[DFT (r2SCAN)] Ba4AlFeNb2O12 [Amm2]: net magnetization = 0.25 μ_B/atom
[DFT (PBEsol)] perovskite CsCaF3: total (electronic + ionic) dielectric constant = 9.7
[GFN1-xTB (tight binding)] Al2PAs [R3m], on the lattice of Ga2PAs: incompressibility = 46 GPa
[PBE+D3(BJ)] H4MgZnO4 [C2/m, monoclinic], lattice parameters set to H4MgCdO4 values: total (electronic + ionic) dielectric constant = 9.6